Calculated properties

With DFT-HSE06, we obtain for an N DB (two Si backbonds) + F near the Si4O5N2/Si(001) interface (3.7 Å into the amorphous Si4O5N2 from interface 2) (remark: one site in one model; the site was built around H, so may be tight; a lower structure may be missing; not checked against measurements) a binding energy (positive if bound) relative to interstitial F 4.7 Å into the amorphous Si4O5N2 (Fermi level at the VBM of Si) of -0.21 eV, a binding energy (positive if bound) relative to interstitial F 4.7 Å into the amorphous Si4O5N2 (Fermi level at mid-gap of Si) of -1.33 eV and a binding energy (positive if bound) relative to interstitial F 4.7 Å into the amorphous Si4O5N2 (Fermi level at the CBM of Si) of -2.46 eV.